First-principles data

bare Ru(0001) versus β-Si3N4(0001) with 6.0 OH and 6.0 NH per nm², initial uptake of bis(ethylcyclopentadienyl)ruthenium after the inhibitor bis(dimethylamino)dimethylsilane (100 Pa; a layer with a one-molecule gap in each cell wherever it stays), precursor at 10 Pa by transition-state theory on rev-vdW-DF2//r2SCAN+rVV10 (no better than guessing on published processes) (remark: this method missed its lab check on sticking probabilities; first steps on ideal surfaces, not a film's selectivity; the slab has a lower form; this approach missed its lab check on selectivity; uptake on Ru(0001) may be too high; uptake on hydroxylated Si3N4 is rough) → decades of uptake selectivity, Ru(0001) over hydroxylated Si3N4, at 150 °C 22.0, decades of uptake selectivity, Ru(0001) over hydroxylated Si3N4, at 250 °C 17.4, decades of uptake selectivity, Ru(0001) over hydroxylated Si3N4, at 350 °C 13.9